Simulation summary

crystal & case & functional & remark & net Mo GPC at 100 °C [atoms/nm²] & net Mo GPC at 200 °C [atoms/nm²] & net Mo GPC at 300 °C [atoms/nm²] & net Mo GPC at 400 °C [atoms/nm²] \\
\hline
thermal atomic layer deposition of Mo on Mo(110) from Mo(CH$_2$CHCH$_2$)$_4$ and CH$_3$OH, with Mo(CH$_2$CHCH$_2$)$_4$ dosed first & doses: 10 Pa for 2 s then 100 Pa for 10 s, with 5 s purges & a mean-field microkinetic model on r²SCAN+rVV10//rev-vdW-DF2 (worse than guessing on published processes) & this model missed its lab check; the precursor already loosens a ligand as it lands; the model has no sink for the precursor's carbon, so any that stays limits growth; saturation is unsure, as dense layers rebuild the surface; no growth of Mo, with solid C favoured; that may be false, as this functional puts deposition too far uphill & 0.00 & 0.00 & 0.00 & 0.00 \\